Simulation summary

TiCs2Se3 in Cmcm, on the lattice of Cs2ZrSe3
functional: r²SCAN
computed band gap: 1.47 eV

Cu4Hg2SiGeS8 in Pm, -0.5% uniaxial strain along [100]
functional: CAM-B3LYP
computed band gap: 4.29 eV

AlRuY in P-62m
functional: PBEsol
computed band gap: 0.00 eV

ZrWS2Se2 in P3m1, -0.8% biaxial strain in the (0001) plane
functional: HSE06
computed band gap: 0.00 eV

K2RbFrOCl2 in I4mm
functional: DSH
computed band gap: 4.36 eV

B2 RhAl in Pm-3m, +2% uniaxial strain along [110], other dimensions held
functional: HSE06
computed band gap: 0.00 eV

AlGaBeTe4 in I-4
functional: GLLB-SC
computed band gap: 1.73 eV

InAl2Se3 in C2/m
functional: r²SCAN+D4
computed band gap: 1.83 eV

Ag2CdI4 in I-42m
functional: DD-r²SCANH
computed band gap: 3.64 eV

Ir2RhSc in P4/mmm
functional: HSE06
computed band gap: 0.00 eV

Au2RhY in P4/mmm
functional: HSE06
computed band gap: 0.00 eV

NbTaSi3As in Cm, on the lattice of TaNbAsP3
functional: HSE06
computed band gap: 0.00 eV

ZnLaSi in I-4m2
functional: HSE06
computed band gap: 0.00 eV

Hf2SnSTeSe4 in P1
functional: N12-SX
computed band gap: 0.00 eV

Zn2CdBeS4 in R3m, +3% biaxial strain in the (0001) plane
functional: PBEsol
computed band gap: 1.77 eV

Ag2CuPSe4 in I-4
functional: PBEsol
computed band gap: 0.16 eV